DFT results

| crystal | space group | case | theory | mean density of states in a window of roughly ±0.2 eV centred on EF [states/eV per atom] |
|---|---|---|---|---|
| Ti3CN2 | Immm | (001) surface, 13.6 Å film | WC | 0.391 |
| NiCu2Al(110) | #216 | 6.0 Å thin film | DFT (PBEsol) | 0.493 |
| hexagonal WN(11-20) | #187 | 7.2 Å thin film | DFT (PBE) | 0.638 |
| ordered Ta0.5Nb0.5C(11-20) | #187 | 4.5 Å thin film | DFT (PBE) | 0.580 |